{"compound": "KHBr2", "space_group": "C2/c", "method": "r²SCAN+D3(BJ)-ATM", "hole eff. mass (directional harmonic avg.) [mₑ]": 1.269}
{"compound": "B5N4Sb", "space_group": "I-4", "method": "GFN1-xTB (tight binding)", "hole eff. mass (directional harmonic avg.) [mₑ]": 0.875, "Hill shear modulus [GPa]": 164.6, "Young's modulus E in the Hill approximation [GPa]": 401.8, "C11 [GPa]": 476.6, "C12 [GPa]": 65.10}
{"compound": "SrInAlTe4", "space_group": "P4/nbm", "method": "TASK", "hole eff. mass (directional harmonic avg.) [mₑ]": 0.651}
{"compound": "SrSnSb2O8", "space_group": "C2/m", "method": "WC", "remark": "doubtful", "hole eff. mass (directional harmonic avg.) [mₑ]": 2.473}
{"compound": "BeAg2SnTe4", "space_group": "I-4", "method": "DFT (LDA)", "remark": "doubtful: the gap is so narrow that the bands may be inverted", "hole eff. mass (directional harmonic avg.) [mₑ]": 0.110}
{"compound": "In3Ga2P2As3", "space_group": "C2", "method": "r²SCAN+D3(BJ)+SOC", "hole eff. mass (directional harmonic avg.) [mₑ]": 0.128}
{"compound": "CsYCdCl6", "space_group": "P312", "method": "DFT-PBEsol", "remark": "doubtful", "hole eff. mass (directional harmonic avg.) [mₑ]": 5.512}
{"compound": "SrZnSi2N4", "space_group": "I-4", "method": "MS1", "hole eff. mass (directional harmonic avg.) [mₑ]": 1.875}
{"compound": "Cs2SnHgBr6", "space_group": "R-3", "method": "optB88-vdW", "remark": "doubtful: the gap is so narrow that the bands may be inverted", "hole eff. mass (directional harmonic avg.) [mₑ]": 0.463}
{"compound": "Au2MgSiS4", "space_group": "Pmn21", "method": "DFT-r2SCAN", "remark": "doubtful", "hole eff. mass (directional harmonic avg.) [mₑ]": 0.692}
{"compound": "titanium orthosilicate (TiSiO4)", "space_group": "I-4", "method": "DFT-r2SCAN", "remark": "doubtful", "hole eff. mass (directional harmonic avg.) [mₑ]": 1.651}
{"compound": "NaBO2", "space_group": "I-42d", "method": "DFT-r2SCAN", "remark": "doubtful", "hole eff. mass (directional harmonic avg.) [mₑ]": 1.717}
{"compound": "LiMg2AlO4", "space_group": "I-42m", "method": "DFT-PBEsol", "remark": "doubtful", "hole eff. mass (directional harmonic avg.) [mₑ]": 3.552}
{"compound": "Pb3ZnSeTe3", "space_group": "Amm2", "method": "DFT-r2SCAN", "remark": "doubtful", "hole eff. mass (directional harmonic avg.) [mₑ]": 0.238}
{"compound": "Zn6SeTe5", "space_group": "R3", "method": "PBEsol+D3(BJ)", "hole eff. mass (directional harmonic avg.) [mₑ]": 0.215}
{"compound": "ordered Cs0.5Rb0.5Au", "space_group": "P4/mmm", "method": "OFR2", "hole eff. mass (directional harmonic avg.) [mₑ]": 0.165}
{"compound": "Be2SnGeP4", "space_group": "I-4", "method": "DFT-PBEsol", "hole eff. mass (directional harmonic avg.) [mₑ]": 0.239, "Hill shear modulus [GPa]": 57.07, "Young's modulus E in the Hill approximation [GPa]": 139.4, "C11 [GPa]": 138.8, "C12 [GPa]": 56.13}
{"compound": "CaAlGeH", "space_group": "P3m1", "method": "TASK", "hole eff. mass (directional harmonic avg.) [mₑ]": 0.472}
{"compound": "InAl2GaPSb3", "space_group": "Cm", "method": "DFT-HSE06", "hole eff. mass (directional harmonic avg.) [mₑ]": 0.172, "formation energy referenced to the R3m phases of InGa3PSb3 and InAl3PSb3 [meV/atom]": 1.513}
{"compound": "LiCdPTe4", "space_group": "I-4", "method": "BEEF-vdW", "hole eff. mass (directional harmonic avg.) [mₑ]": 0.610}
{"compound": "AlGa3C2O2", "space_group": "Fmm2", "method": "HISS", "hole eff. mass (directional harmonic avg.) [mₑ]": 0.502, "Hill shear modulus [GPa]": 101.2, "Young's modulus E in the Hill approximation [GPa]": 252.9, "highest Γ-point phonon frequency of the simulation cell [cm^-1]": 823.4, "formation energy referenced to the P-4m2 phases of Al2CO and Ga2CO [meV/atom]": -10.52, "Poisson's ratio from the Hill-averaged bulk and shear moduli": 0.249}
{"compound": "KLaSe2", "space_group": "P63/mmc", "method": "DFT (LDA)", "hole eff. mass (directional harmonic avg.) [mₑ]": 0.967}
{"compound": "LiLuSiCO6", "space_group": "R3", "method": "DFT (LDA)", "hole eff. mass (directional harmonic avg.) [mₑ]": 2.355}
{"compound": "ordered Ga0.2Al0.8P", "space_group": "I-4", "method": "DFT-r2SCAN", "hole eff. mass (directional harmonic avg.) [mₑ]": 0.337}